At the RPBE//r2SCAN+rVV10 level, the reaction Hf(OtBu)4 → Hf(OtBu)3* + OtBu* (Hf(OtBu)4 = tetrakis(tert-butoxo)hafnium) on ruthenium (0001) surface with an ordered (2×2) oxygen adlayer in hcp hollows at 1/4 monolayer coverage (surface cell area 1.76 nm²) (remark: not checked against measurements) shows a reaction energy (from the separated reactants to the adsorbed products, with the surface annealed) of 1.77 eV. According to optB88-vdW//r2SCAN+rVV10, the reaction MoOCl4 → MoCl4* + O* on Si(100)-(2×1), with one NH2 and one H on each dimer, and every NH2 on the same side of the row (1.18 nm² cell) (remark: not checked against measurements) has a reaction energy (from the separated reactants to the adsorbed products, with the surface annealed) of -2.72 eV. According to r2SCAN+rVV10, the reaction MoOCl4 → MoOCl4* (with its Mo=O added across a bond of the surface's Si, which opens) on alpha-cristobalite SiO₂(101) with a surface Cl concentration of 4.9 atoms nm⁻² (surface cell area 1.63 nm²) (remark: not checked against measurements) has a reaction energy (from the separated reactants to the adsorbed products) of 1.50 eV. At the rev-vdW-DF2//r2SCAN+rVV10 level, the reaction HfCl4 → HfCl3* + Cl* (opening one of the surface's Si-Si bonds) on Si0.5Ge0.5(100), with OH on each dimer's Si and H on its Ge, on alternate sides of the row (1.22 nm² cell) (remark: not checked against measurements; one random arrangement of the alloy) shows a reaction energy (from the separated reactants to the adsorbed products) of 1.34 eV. At the r2SCAN+rVV10 level, the reaction Mo(cht)(CO)3 → Mo(cht)(CO)2* + CO* (Mo(cht)(CO)3 = tricarbonyl(cycloheptatriene)molybdenum) at a full inhibitor layer of trimethoxy(propyl)silane (bound by Si(nPr)(OMe)3 → SiC5H13O2* + CH3O*; 1.7 per nm²) on TiN(100) (clean surface) (surface cell area 1.78 nm²) (remark: not checked against measurements) shows a reaction energy (from the separated reactants to the adsorbed products) of 0.03 eV. According to ωB97M-V//r2SCAN+rVV10, the reaction Ru(tmm)(CO)3 → Ru(tmm)(CO)2* + CO (Ru(tmm)(CO)3 = tricarbonyl(trimethylenemethane)ruthenium) at a full inhibitor layer of butanethiol (bound by BuSH → C4H9S* + H*; 0.8 per nm²) on bare amorphous HfO2 (1.19 nm² cell) (remark: not checked against measurements; one patch of a glass that a learned potential made) has a reaction energy (from the separated reactants to the adsorbed products) of -0.14 eV and a reaction energy (from the separated reactants to the separated products) of 0.33 eV. At the r2SCAN+rVV10 level, the reaction WF6 → WF5* + F* at a full inhibitor layer of butanethiol (bound by BuSH → C4H9S* + ½ H2; 6.1 per nm²), less one molecule per cell, on clean (110) facet of W (surface cell area 1.48 nm²) (remark: not checked against measurements; the inhibitors move aside, over an unknown barrier; the reference layer relaxed to a lower form) shows a reaction energy (from the separated reactants to the adsorbed products) of -2.52 eV. At the optB88-vdW//r2SCAN+rVV10 level, the reaction HfCl4 → HfCl4 (which only trades Cl with the surface, and is left with no bond to it) on β-Si₃N₄(0001) with Cl and NH coverages of 6.0 and 6.0 nm⁻² (surface cell area 1.50 nm²) (remark: not checked against measurements; a product has no bond to the surface, and might desorb) shows a reaction energy (from the separated reactants to the adsorbed products) of -0.42 eV. According to rev-vdW-DF2//r2SCAN+rVV10, the reaction MoO2Cl2 → MoO2Cl* + Cl* at a full inhibitor layer of aniline (bound by aniline → C6H6N* + H*; 3.6 per nm²) on adsorbate-free (111) surface of CoSi₂ whose outermost trilayer is Si-Co-Si (surface cell area 1.10 nm²) (remark: not checked against measurements; the inhibitors move aside, over an unknown barrier) has a reaction energy (from the separated reactants to the adsorbed products) of -1.44 eV. At the r2SCAN+rVV10 level, the reaction C5H7O2* + H2O → Hacac + OH* at a full inhibitor layer of acetylacetone (enol) (bound by Hacac → C5H7O2* + ½ H2; 2.4 per nm²) on clean (111) facet of Pt (surface cell area 1.67 nm²) (remark: this method missed its lab check on layers' densities and losses; other bonds change too) shows a reaction energy (from the separated reactants to the adsorbed products) of 0.23 eV, a reaction energy (from the separated reactants to the separated products) of 1.28 eV and a desorption energy of the gaseous product of 1.05 eV. At the rev-vdW-DF2//r2SCAN+rVV10 level, the reaction O-[C3H9Si]* + HfCl4 → O-HfCl3* + [C3H9Si]Cl at a full inhibitor layer of (dimethylamino)trimethylsilane (bound by SiMe3(NMe2) + H* → SiC3H9* + C2H7N; 2.8 per nm²), less one molecule per cell, on hydroxylated wurtzite ZnO(0001), with 5.6 bridging OH per nm² (1.44 nm² cell) (remark: not checked against measurements; other bonds change too; the polar slab has an unscreened field) shows a reaction energy (from the separated reactants to the adsorbed products) of -1.41 eV and a reaction energy (from the separated reactants to the separated products) of -1.44 eV. According to rev-vdW-DF2//r2SCAN+rVV10, the reaction MoO2Cl2 → MoO2Cl2* (between the inhibitors) at a full inhibitor layer of CF3C2H4SH (bound by CF3C2H4SH → C3H4SF3* + ½ H2; 5.9 per nm²), less one molecule per cell, on clean (110) facet of Mo (surface cell area 1.54 nm²) (remark: not checked against measurements; the reference layer relaxed to a lower form) has a reaction energy (from the separated reactants to the adsorbed products) of -2.51 eV. At the ωB97M-V//r2SCAN+rVV10 level, the reaction Ru(chd)(CO)2* + H2 → Ru(chd)(CO)2(H2) (which leaves the surface) on amorphous Al2O3 with 7.2 OH per nm², carrying the product of Ru(chd)(CO)3 → Ru(chd)(CO)2* + CO (1.11 nm² cell) (remark: not checked against measurements; one patch of a glass that a learned potential made; the slab has a lower form) shows a reaction energy (from the separated reactants to the adsorbed products) of -0.04 eV, a reaction energy (from the separated reactants to the separated products) of 0.79 eV and a desorption energy of the gaseous product of 0.83 eV. According to rev-vdW-DF2//r2SCAN+rVV10, the reaction [C5H4N]* + HfCp2Me2 → Me* + [C5H4N]Hf(C5H5)2Me* (HfCp2Me2 = bis(cyclopentadienyl)dimethylhafnium) at a full inhibitor layer of pyridine (bound by pyridine → C5H4N* + ½ H2; 4.7 per nm²), less one molecule per cell, on clean (111) facet of Cu (surface cell area 1.48 nm²) (remark: not checked against measurements) has a reaction energy (from the separated reactants to the adsorbed products) of 1.21 eV. At the r2SCAN+rVV10 level, the reaction Ru(tmm)(CO)3 → Ru(tmm)(CO)2* + CO (Ru(tmm)(CO)3 = tricarbonyl(trimethylenemethane)ruthenium) at a full inhibitor layer of 3-hexyne (bound by hexyne + H* → C6H11*; 2.7 per nm²), less one molecule per cell, on amorphous WO3 with 4.1 OH per nm² (a model of tungsten's native oxide) (1.46 nm² cell) (remark: not checked against measurements; one patch of a glass that a learned potential made) shows a reaction energy (from the separated reactants to the adsorbed products) of 0.76 eV and a reaction energy (from the separated reactants to the separated products) of 0.78 eV. According to rev-vdW-DF2//r2SCAN+rVV10, the reaction [C6H6N]* + HfCl4 → Cl* + [C6H6N]HfCl3 at a full inhibitor layer of aniline (bound by aniline + OH* → C6H6N* + H2O; 3.3 per nm²), less one molecule per cell, on hydroxylated hexagonal La2O3(0001), with 10.0 OH per nm² (1.20 nm² cell) (remark: not checked against measurements; the slab has a lower form; the surface has many forms, and lower ones may exist) has a reaction energy (from the separated reactants to the separated products) of -0.44 eV. According to HSE06-D3(BJ)//r2SCAN+rVV10, the reaction [C5H7O2]* + Zr(NMe2)4 → NMe2* + [C5H7O2]Zr(NMe2)3* (Zr(NMe2)4 = tetrakis(dimethylamido)zirconium) at a full inhibitor layer of acetylacetone (enol) (bound by Hacac + OH* → C5H7O2* + H2O; 3.0 per nm²) on monoclinic ZrO₂(1̄11), hydroxylated (4.5 bridging OH per nm²) (surface cell area 1.33 nm²) (remark: not checked against measurements; other bonds change too) has a reaction energy (from the separated reactants to the adsorbed products) of 1.74 eV. At the rev-vdW-DF2//r2SCAN+rVV10 level, the reaction C4H12NOSi* + H2O → C4H13NOSi + OH* at a full inhibitor layer of bis(dimethylamino)dimethylsilane (bound by SiMe2(NMe2)2 + H* → SiC4H12N* + C2H7N; 2.0 per nm²) on a-MoO₃ with 4.1 OH/nm² (Mo native oxide model) (surface cell area 1.46 nm²) (remark: r2SCAN+rVV10 missed its lab check on layers' densities and losses; one patch of a glass that a learned potential made) shows a reaction energy (from the separated reactants to the separated products) of 0.76 eV. At the optB88-vdW//r2SCAN+rVV10 level, the reaction O-H* + HfCp(OMe)3 → O-Hf(OMe)3* + CpH (HfCp(OMe)3 = (cyclopentadienyl)trimethoxohafnium) on model ruthenium native oxide, disordered RuO₂ on Ru(0001), OH density 3.8 per nm² (surface cell area 1.57 nm²) (remark: not checked against measurements; its electronic state is in doubt; one patch of a glass that a learned potential made) shows a reaction energy (from the separated reactants to the adsorbed products) of -1.17 eV and a reaction energy (from the separated reactants to the separated products, with the surface annealed) of -0.50 eV.